Crystal, Symmetry, System, Functional, Result
β-tin(IV) nitride (0001), -, 8.6 Å slab, PBEsol, electron affinity (EA) 5.7 eV
trigonal MgGe2Br6, "P-3m1, #164", "neutral point defect V_Ge, 36-atom host supercell", rVV10, mean radial displacement of the defect's first coordination shell (positive outward) -0.038 Å; largest displacement of a host atom 0.333 Å